- trigonal Nb3CoNi2Si3 (P3m1, no. 156): MACE-MPA-0 (machine-learned potential) (remark: without LO-TO splitting) highest Γ-point phonon frequency 302 cm⁻¹
- monoclinic Pb2MgMoO6 (C2/m, no. 12): PET-OMat-S (machine-learned potential) (remark: without LO-TO splitting) highest Γ-point phonon frequency 739 cm⁻¹
- rhombohedral InGeSb (R3m, no. 160): PET-OMat-S (machine-learned potential) (remark: without LO-TO splitting) highest Γ-point phonon frequency 169 cm⁻¹
- tetragonal LaIr2In2 (I4/mmm, no. 139): SevenNet-l3i5 (machine-learned potential) (remark: doubtful: it relaxed to a cell whose proportions differ from the given one's by over 8%; without LO-TO splitting) highest Γ-point phonon frequency 186 cm⁻¹
- NaTl2TaSe4 (I-42m): PET-OMat-S (machine-learned potential) (remark: without LO-TO splitting) highest Γ-point phonon frequency 261 cm⁻¹
- monoclinic HZO (P2_1/c, no. 14): PBEsol (remark: without LO-TO splitting) highest Γ-point phonon frequency 784 cm⁻¹
- tetragonal ZrCdAl2 (P4/mmm, no. 123): MACE-MPA-0 (machine-learned potential) (remark: without LO-TO splitting) highest Γ-point phonon frequency 269 cm⁻¹
- tetragonal CaFeNiSi2 (I-4m2, no. 119): PBEsol (remark: without LO-TO splitting) highest Γ-point phonon frequency 400 cm⁻¹
- tetragonal TaW6Co (P4/mmm, no. 123): SevenNet-0 (machine-learned potential) (remark: without LO-TO splitting) highest Γ-point phonon frequency 164 cm⁻¹
- ZrRu7 (Fm-3m): PET-OMat-S (machine-learned potential) (remark: without LO-TO splitting) highest Γ-point phonon frequency 229 cm⁻¹
- orthorhombic IrAsTe (Pca2_1, no. 29): PBEsol (remark: without LO-TO splitting) highest Γ-point phonon frequency 258 cm⁻¹
- orthorhombic C2H3P (Cmc2_1, no. 36): vdW-DF3-opt2 (remark: without LO-TO splitting) highest Γ-point phonon frequency 2936 cm⁻¹
- rhombohedral ZnInPSe (R3m, no. 160): N12 (remark: without LO-TO splitting) highest Γ-point phonon frequency 332 cm⁻¹
- tetragonal Ni4Ag5 (I4/mmm, no. 139): EAM (force field) (remark: without LO-TO splitting) highest Γ-point phonon frequency 219 cm⁻¹
- cubic HfPdPtAl (F-43m, no. 216): HSE06 (remark: without LO-TO splitting) highest Γ-point phonon frequency 232 cm⁻¹
- monoclinic C6H16ClIN2Zn (C2/c, no. 15), at 1 GPa: SevenNet-l3i5+D3(BJ) (machine-learned potential) (remark: without LO-TO splitting) highest Γ-point phonon frequency 3103 cm⁻¹
- rhombohedral GdCuO3 (R-3c, no. 167): SevenNet-0 (machine-learned potential) (remark: without LO-TO splitting) highest Γ-point phonon frequency 534 cm⁻¹
- BiPTe (Pnma): PBEsol (remark: without LO-TO splitting) highest Γ-point phonon frequency 331 cm⁻¹
- Ti3Cu4SiGe (P-6): PET-OMAD-S (machine-learned potential) (remark: without LO-TO splitting) highest Γ-point phonon frequency 374 cm⁻¹
- orthorhombic FePt2Pd (Pmmm, no. 47): PET-OMat-S (machine-learned potential) (remark: without LO-TO splitting) highest Γ-point phonon frequency 215 cm⁻¹
- tetragonal TaFeNi2 (P4/mmm, no. 123): EAM (force field) (remark: without LO-TO splitting) highest Γ-point phonon frequency 286 cm⁻¹
- cubic Cr3In (Pm-3n, no. 223): SevenNet-0 (machine-learned potential) (remark: without LO-TO splitting) highest Γ-point phonon frequency 281 cm⁻¹
- triclinic Mg2CoAs2O8 (P-1, no. 2): PET-OMat-S (machine-learned potential) (remark: without LO-TO splitting) highest Γ-point phonon frequency 838 cm⁻¹
- tetragonal ZrPd (P4/nmm, no. 129): PBEsol (remark: without LO-TO splitting) highest Γ-point phonon frequency 212 cm⁻¹
- Ag2Te3 (Fdd2): MACE-MPA-0 (machine-learned potential) (remark: without LO-TO splitting) highest Γ-point phonon frequency 150 cm⁻¹
- tetragonal Sr4CuAuSb2 (P4/mmm, no. 123): MACE-MPA-0 (machine-learned potential) (remark: without LO-TO splitting) highest Γ-point phonon frequency 126 cm⁻¹
- Ba2AuNiSb2 (P-6m2): PBEsol (remark: without LO-TO splitting) highest Γ-point phonon frequency 180 cm⁻¹
- Rh2Pt7 (Fmmm): PBEsol (remark: without LO-TO splitting) highest Γ-point phonon frequency 198 cm⁻¹
- tetragonal Zr5Se4 (I4/m, no. 87): SevenNet-l3i5 (machine-learned potential) (remark: without LO-TO splitting) highest Γ-point phonon frequency 206 cm⁻¹
- orthorhombic Li2BaPH (Cmcm, no. 63): SevenNet-0 (machine-learned potential) (remark: without LO-TO splitting) highest Γ-point phonon frequency 645 cm⁻¹
- CaSbO3 (C2/m): PBEsol (remark: without LO-TO splitting) highest Γ-point phonon frequency 606 cm⁻¹
- rhombohedral GePb6C6Sn (R3m, no. 160): SevenNet-0 (machine-learned potential) (remark: without LO-TO splitting) highest Γ-point phonon frequency 630 cm⁻¹